Computed values

| formula | space group | system | functional | remark | result |
|---|---|---|---|---|---|
| Sn6GeSi5 | Pm | neutral F in an interstitial position (F(i)), 24-atom simulation cell | HSE06 | - | DOS within ~0.4 eV of EF 0.161 states/eV per atom |
| BaCaLa2Rh | P2/m | Sc atom occupying a Ca lattice site (ScCa), sublattice concentration 1/6 | r2SCAN | - | DOS within ~0.4 eV of EF 1.000 states/eV per atom |
| Sc3RhGaAl2Ge2 | Amm2 | - | LAK | - | DOS within ~0.4 eV of EF 0.312 states/eV per atom |
| VW2Si6 | C222 | neutral V vacancy, 36-atom cell | LDA | - | DOS within ~0.4 eV of EF 0.300 states/eV per atom |
| W2GaSi3 | P4mm | neutral W vacancy (next to 1 Ga and 9 Si), 24-atom cell | PBEsol | - | DOS within ~0.4 eV of EF 0.336 states/eV per atom |
| InGa4P2Sb3 | Cm | As atom occupying a Sb lattice site (AsSb) (next to 2 Ga and 2 In), sublattice concentration 1/9 | PBEsol | - | DOS within ~0.4 eV of EF 0.041 states/eV per atom |
| Ti3AuH3 | Pm-3n | Ga atom occupying an Au lattice site (GaAu), sublattice concentration 1/4 | r2SCAN+SOC | - | DOS within ~0.4 eV of EF 0.508 states/eV per atom |
| Cu3InO6 | Cmmm | Zn atom occupying a Cu lattice site (ZnCu) (4-fold site), sublattice concentration 1/9 | HSE06 | - | DOS within ~0.4 eV of EF 0.008 states/eV per atom; total magnetic moment per cell 11 μ_B; maximum atom-resolved spin moment 1.082 μ_B |
| Nb2MoWPt2Al10 | Fmm2 | - | PBEsol | - | DOS within ~0.4 eV of EF 0.448 states/eV per atom; enthalpy of mixing ΔH_mix from the Pmm2 end members NbMoPtAl5 and NbWPtAl5 -0.634 meV/atom |
| Hf2TiTe6 | P-3m1 | - | rVV10 | - | DOS within ~0.4 eV of EF 0.399 states/eV per atom |
| Ca3Cu7Ga2 | C2/m | - | SCAN+rVV10 | - | DOS within ~0.4 eV of EF 0.442 states/eV per atom |
| LuMn4Al8 | C2/m | Ni atom occupying an Al lattice site (NiAl) (14-fold site), sublattice concentration 1/16 | PBEsol | - | DOS within ~0.4 eV of EF 0.761 states/eV per atom |
| V2WTa2C5 | R3m | - | r2SCAN | - | DOS within ~0.4 eV of EF 0.458 states/eV per atom |
| Hf2TaC2N | P3m1 | neutral Hf vacancy (VHf) (next to 3 C and 3 N), 54-atom simulation cell | rMS-RPBEl | - | DOS within ~0.4 eV of EF 0.215 states/eV per atom |
| La7RuPt4 | Cm | - | HSE06 | - | DOS within ~0.4 eV of EF 0.599 states/eV per atom |
| Ba2Ga7Sn | P-4m2 | neutral Ba vacancy (VBa), 30-atom simulation cell | PBEsol | doubtful | DOS within ~0.4 eV of EF 0.330 states/eV per atom |
| Mg6CoSn2 | P-62m | - | v2-sregTM | - | DOS within ~0.4 eV of EF 0.457 states/eV per atom |
| TaPtSSe3 | P3m1 | Cl substituting for Se (site 3 of 3), 1 in 12 | r2SCAN+rVV10 | - | DOS within ~0.4 eV of EF 0.413 states/eV per atom |
| Fe4CoGa2 | R-3m | Mn atom occupying a Fe lattice site (MnFe) (next to 3 Co, 7 Fe and 4 Ga), sublattice concentration 1/16 | r2SCAN | - | DOS within ~0.4 eV of EF 0.598 states/eV per atom; spin polarisation in the vicinity of the Fermi level -40.85 %; total magnetic moment per cell 47.02 μ_B; maximum atom-resolved spin moment 3.454 μ_B |
| Mo2RuAl5 | P4/mmm | - | TPSS | - | DOS within ~0.4 eV of EF 0.700 states/eV per atom |
| MgNi4As2 | P4_2/mnm | - | OFR2 | - | DOS within ~0.4 eV of EF 0.621 states/eV per atom |
| NaIrPb2O6 | R3 | - | r2SCAN | - | DOS within ~0.4 eV of EF 0.383 states/eV per atom |
| ThSi2-type YSi2 | - | As atom occupying a Si lattice site (AsSi), sublattice concentration 1/20 | PBEsol | - | DOS within ~0.4 eV of EF 0.411 states/eV per atom |
| Y6AsSe5 | C2/m | - | LDA | - | DOS within ~0.4 eV of EF 0.453 states/eV per atom |
| LaAu10Ag2 | P-1 | - | WC | - | DOS within ~0.4 eV of EF 0.296 states/eV per atom |
| Pd5InGe | P4/mmm | neutral Ge vacancy (VGe), 28-atom simulation cell | optB88-vdW | - | DOS within ~0.4 eV of EF 0.530 states/eV per atom |
| Hf2MnIr | Fm-3m | Cu atom occupying an Ir lattice site (CuIr), sublattice concentration 1/8 | LDA | - | DOS within ~0.4 eV of EF 0.438 states/eV per atom |
| MoPt2Si3 | Pmc2_1 | neutral Pt-on-Si antisite defect (PtSi) (next to 2 Mo, 4 Pt and 2 Si), 24-atom simulation cell | r2SCAN+SOC | - | DOS within ~0.4 eV of EF 0.345 states/eV per atom |
| MoN | P3m1 | - | r2SCAN | - | DOS within ~0.4 eV of EF 0.552 states/eV per atom |
| Pd7GaAs2Te2 | I4/mmm | Se substituting for Te, 1 in 4 | r2SCAN+SOC | - | DOS within ~0.4 eV of EF 0.323 states/eV per atom |
| Fe2CoGaC | P2/m | Hg atom occupying a Ga lattice site (HgGa), sublattice concentration 1/6 | PBEsol | - | DOS within ~0.4 eV of EF 0.951 states/eV per atom; spin polarisation in the vicinity of the Fermi level -34.87 %; total magnetic moment per cell 13.48 μ_B; maximum atom-resolved spin moment 1.170 μ_B |
| Zr3Ta3Al2C4 | P3m1 | neutral Al-on-Zr antisite defect (AlZr) (site 3 of 3), 36-atom simulation cell | HSE06 | - | DOS within ~0.4 eV of EF 0.259 states/eV per atom |